Computed values

We ran r²SCAN on an O atom (bonded to 3 Ga; 3.47 Å from the defect) at interstitial H (charge -1; as H on metal; nearest metals Ga at 1.7 Å, Zn at 1.9 Å, Zn at 2.6 Å, Ga at 3.1 Å and Ga at 3.3 Å) in amorphous In-Ga-Zn oxide (In:Ga:Zn = 1:4:1) (remark: such values missed their lab check; a learned potential made the glass; usually not the lowest form at this charge) and found that its ¹⁷O quadrupolar coupling constant C_Q is 5.85 MHz and its ηQ is 0.28.
We ran r²SCAN on Sc-doped polar orthorhombic Hf0.5Zr0.5O2 (Pca2₁) with Sc on 12.5% of cation sites and charge-compensating vacancies on 3.12% of O sites (film constrained in plane to the (001) net of the polar phase, biaxially strained by -2%, own lowest-energy orientation, alloy modeled by one Hf14Zr14Sc4O62 SQS) (remark: not checked against measurements) and found that its min(apc, bpc, cpc) is 4.953 Å, its intermediate pseudocubic lattice parameter is 5.130 Å and its longest edge of the pseudocubic cell is 5.268 Å.
We ran r²SCAN on HSE06 geometries on Al on Si's site next to O on N's site in Si2N2O [Cmc21] (charge +1, spin 1/2, about C1 symmetry, nucleus: Si with 1 O at 1.61 Å and 3 N at 1.70 to 1.78 Å, 1.78 Å from the atom with the most spin) (remark: the isotropic part lacks core polarization) and found that its isotropic part of the ²⁹Si hyperfine tensor is 21.5 MHz and its anisotropic ²⁹Si hyperfine constant b (A∥ = a + 2b) is 0.23 MHz.
We ran a collision-limit estimate on ωB97M(2)//PBE0-D3(BJ) on the gas-phase reaction LaCp2(OtBu) → LaCp2 + OtBu (remark: not checked against measurements) and found that its log10(k∞,max/s⁻¹) at 200 °C is -33.9, its log10(k∞,max/s⁻¹) at 300 °C is -24.6 and its log10(k∞,max/s⁻¹) at 400 °C is -18.0.
We ran LAK on r²SCAN geometries on an O atom (bonded to 1 Ga and 2 Zn; 2.60 Å from the defect) at interstitial H (charge -1; as a hydroxyl; nearest metals Zn at 2.4 Å, Zn at 2.5 Å, Ga at 2.6 Å, Ga at 2.7 Å and Zn at 2.7 Å) in amorphous Ga-Zn-O with Ga:Zn = 1:1 (remark: such values missed their lab check; a learned potential made the glass; metals trap two of the electrons; includes a lasting rearrangement of the glass; the sign means little, as η is near 1) and found that its ¹⁷O quadrupolar coupling constant C_Q is -3.90 MHz.
We ran HSE06 on r²SCAN geometries on a Ga atom (bonded to 4 O at 1.80 to 1.86 Å) in amorphous In-Ga oxide (In:Ga = 1:5) (defect-free, quenched sample 8) (remark: such values missed their lab check; a learned potential made the glass) and found that its C_Q (e²qQ/h) of ⁷¹Ga is 20.3 MHz.
When the reaction Si-H* + Sn(iPr)(NMe2)3 → Si-Sn(iPr)(NMe2)2* + HNMe2 (ligand exchange on a hydrogen-ended surface) on H:Si(100)-2×1 with both atoms of every dimer singly terminated (1.18 nm² supercell) is calculated with r²SCAN+rVV10, the equilibrium length of the product's newly created Sn-Si bond is 2.62 Å.
We ran r²SCAN+rVV10//rev-vdW-DF2 on the reaction AlH3(N(CH3)3)* → AlH2(N(CH3)3)* + H* on Al/Co-terminated CoAl(110) precovered with 6.6 Cl per nm² (surface cell area 0.91 nm²) (remark: the same calculation in rev-vdW-DF2 missed its lab check on clean surfaces' barriers; the energy of spin polarization is rev-vdW-DF2's; the layer rearranges into a higher form than its reference, and a lower one may exist; the slab's lower magnetic state isn't used) and found that its transition-state energy referenced to the vapour-phase reactant is -2.92 eV and its transition-state energy relative to that on the clean surface, both referenced to the gas phase is 0.95 eV.
We ran PBEsol ΔSCF on HSE06 geometries on an added F atom (bonded to 1 Si at 1.60 Å; 0.9 Å into the amorphous SiO2 from the Si0.5Ge0.5/SiO2 interface at the channel's lower face) at a Si dangling bond (backed by one Ge, one O and one Si) with added F (charge 0; 0.2 Å into the amorphous SiO2 from the Si0.5Ge0.5/SiO2 interface at the channel's lower face) in a stack of HfO2/SiO2 gate stack on Si0.5Ge0.5(001) biaxially strained to Si (remark: atoms' shifts narrowly missed their lab check; one small model of the interface; the alloy is an ordered stand-in) and found that its F 1s line position on the binding-energy scale (Si0.5Ge0.5 VBM at zero, calibrated to one measured line) is 686.19 eV.
When Al(C2H5)I2 on Al/Cu-terminated η2-CuAl(001) (axis setting b < c < a) is calculated with detailed balance with unit sticking on RPBE//rev-vdW-DF2 (remark: the same calculation in rev-vdW-DF2 missed its lab check on binding energies), the log10 of the desorption rate constant in s⁻¹ at 200 °C is 5.0, the log10 of the desorption rate constant in s⁻¹ at 300 °C is 7.2 and the log10 of the desorption rate constant in s⁻¹ at 400 °C is 8.7.
When an Al atom (in a molecule with no bond to the surface; bonded to 3 H and N) of intact adsorbed AlH3(NMe3) on α-cristobalite SiO2(101) with 4.9 single silanols per nm² (coverage 0.61 per nm²) is calculated with r²SCAN+rVV10, the shortest Al–H bond length is 1.59 Å, the Al-H bond length (max) is 1.62 Å, the interatomic distance between bonded Al and N atoms is 1.99 Å and the height above the topmost non-hydrogen atom of the adsorbate-free surface is 2.6 Å.
When the second transition state of the Si-N bond-breaking wet-etch reaction of SiF3-N(SiH3)2 (SiN_x cluster model) with aqueous HF2⁻ (1 further explicit water, etchant at 1 mol/L, associative path; at this point: Si-O forms and 2 H transfers) is calculated with B3LYP-D4/C-PCM, the internuclear distance of the scissile Si–N bond to the leaving group is 1.810 Å, the imaginary frequency magnitude is 86 cm⁻¹, the d(Si–O) of the forming bond is 2.903 Å and the angle θ between the incipient bond and the bond to the leaving group (LG) is 83 °.
When an O atom (neighbours Ga at 1.91 Å (which has 4 O), Ga at 1.94 Å (4 O), Zn at 1.95 Å (4 O)) in amorphous phase of In-Ga-Zn-O with 1:1:2 cation stoichiometry (quenched structure 6, no defects, broadening of 1 eV, energy axis shifted so the ZnO peak matches experiment) is calculated with r²SCAN with a full core hole (remark: such values missed their lab check; a learned potential made the glass), the oxygen K-edge XAS onset (0.25 Mb cross-section threshold) is 532.48 eV, the centroid energy of the O K-edge absorption spectrum between 528 and 548 eV is 538.47 eV, the photon energy of the 1st of 4 absorption maxima at the oxygen K edge is 534.4 eV, the position of the 2nd of 4 oxygen K-edge absorption peaks is 536.7 eV, the position of the 3rd of 4 oxygen K-edge X-ray absorption peaks is 538.6 eV and the location of the 4th of 4 maxima in the O K-edge absorption cross-section is 542.2 eV.
When As on O's site in ZnInGaO4 [R3m] (ordered model, (1 Ga + 3 Zn)-coordinated O site, neutral, 1 unpaired electron, 1e20 defects/cm³, averaged over directions) is calculated with PBEsol (partly with r²SCAN force constants) + T-matrix and Boltzmann transport (remark: the same calculation in r2SCAN missed its lab check; leaves out scattering by the defect's spin or reorientation; the real, disordered material conducts heat much less well; probably a little high, from the phonon mesh), the reduction in lattice thermal conductivity at 300 K is 42 % and the increase in thermal resistivity at 300 K is 32 m K/kW.
We ran ωB97M-V/C-PCM//B3LYP-D4 on Sn-O bond breaking in Sn(OH)3-OIn(OH)2(H2O) by aqueous HF, as a cluster model of an oxide of In, Ga, Zn or Sn (IGZO, ITO and the like) (3 added explicit waters, c(etchant) = 1 mol/L, via initial addition of the new group to the metal) (remark: this method missed its lab check; the change with temperature is unreliable; the metal has fewer neighbors than in many solids, so may react far more easily than its film; the metal may hold too few waters; ωB97M-V's barriers on metals are below measured ones; forms with a further bridge, which can be much lower, were left out) and found that its log10 of the Eyring rate constant per bond (s⁻¹) at 80 °C and 1 M etchant is 6.2.
When Zr on Ta's site next to a vacancy of Ta in Ta [Im-3m] (in the lowest form on its migration path) is calculated with r²SCAN (remark: the same calculation in PBEsol missed its lab check), the trace of the relaxation volume tensor is -4.4 Å³.